With binary-encounter-Bethe (BEB) theory on G0W0 levels//ωB97X-D3(BJ), we obtain for gaseous SbCl2I (name: dichloroiodoantimony) (remark: not checked against measurements) a total electron-impact ionization cross section at 10 eV of 0.00657 Å², a total electron-impact ionization cross section at 12 eV of 1.02 Å², a total electron-impact ionization cross section at 15 eV of 3.89 Å², a total electron-impact ionization cross section at 20 eV of 8.21 Å², a total electron-impact ionization cross section at 30 eV of 13.4 Å² and a total electron-impact ionization cross section at 50 eV of 16.6 Å².

With a mean-field microkinetic model on rev-vdW-DF2 (worse than guessing on published processes), we obtain for the PtCl₂(CO)₂/SiH₃Cl thermal ALD process for PtSi on Si-terminated PtSi(011) (b < a < c) (doses: 10 Pa for 2 s then 100 Pa for 10 s, with 5 s purges) (remark: this model missed its lab check; growth from the precursor alone may be false; the model has no sink for the precursor's carbon, so any that stays limits growth; some by-products' volatility is assumed; saturation is unsure, as dense layers rebuild the surface; self-limited growth) a net Pt growth per cycle (300 °C) of 9.6 atoms/nm² and a net Si growth per cycle (300 °C) of 9.6 atoms/nm².

Calculations on MeOH adsorbed on AlN(0001), with three F for every four top Al atoms (coverage 1.00 × 10¹⁴ cm⁻², molecular state) with ωB97M-V//r2SCAN+rVV10 (remark: not checked against measurements; the slab has an unscreened polarization field; a bond of the surface opens) yield an adsorption energy (negative if bound) of -2.39 eV.

Calculations on the removal of one surface atom as SiF3(g) on initially bare Si(111), with adatoms and rest atoms (2×2), after adsorbing 7.8 HF per nm² (1.53 nm² cell) with HSE06//r2SCAN+rVV10 (remark: not checked against measurements; a rebuilt layer, which a real surface needn't reach; an upper bound) yield a removal energy (at the easiest site found, with any ligands taken from the surface) of 2.71 eV.

With RPBE on r2SCAN+rVV10 geometries, we obtain for a shorted FeCAP made of (001)-oriented Pca21 ZrO<sub>2</sub> and W(110) electrodes (8 cation planes thick, bcc W strained to fit the film, abrupt single-domain model, polarization counted from cubic fluorite, with 1/2 O removed for each outermost cation at its top interface, polarized away from the top interface) (remark: not checked against measurements) an out-of-plane electric field in the film (negative if it opposes the polarization) of 2.7 MV/cm.

With r²SCAN, we obtain for niobium(III) nitride in Fm-3m (fully relaxed (111)[1-10] shear deformation) (remark: in r2SCAN the structure is unstable, or nearly so, even before it's strained) a distance between the Nb-N neighbours that the load stretches most (at 0% shear strain) of 2.206 Å, a distance between the Nb-N neighbours that the load stretches most (at 1.4% shear strain) of 2.212 Å, a distance between the Nb-N neighbours that the load stretches most (at 3.5% shear strain) of 2.222 Å, a distance between the Nb-N neighbours that the load stretches most (at 7% shear strain) of 2.243 Å, a distance between the Nb-N neighbours that the load stretches most (at 8.8% shear strain) of 2.254 Å and a distance between the Nb-N neighbours that the load stretches most (at 9.6% shear strain) of 2.259 Å.

With RPBE//r2SCAN+rVV10, we obtain for the reaction N-H* + AlH3(NEtMe2) → N-AlH2(NEtMe2)* + H2 (first ligand exchange) on β-Si3N4(0001) with 6.0 NH2 and 6.0 NH per nm² (1.50 nm² cell) (remark: not checked against measurements) an adsorption energy before reaction (negative if bound) of -0.01 eV, a reaction energy (from the separated reactants to the separated products) of -0.25 eV, a reaction energy (from the separated reactants to the separated products, at the best site found) of -0.17 eV and a reaction energy (from the separated reactants to the adsorbed products, before desorption) of 0.20 eV.

With r²SCAN, we obtain for the Mn_Co-O_i pair in cobalt metal in Fm-3m (108-site cell, pair distance 3.09 Å, 3 common host neighbours, O with 6 Co neighbours, moments parallel) a shortest O-Co distance of 1.92 Å.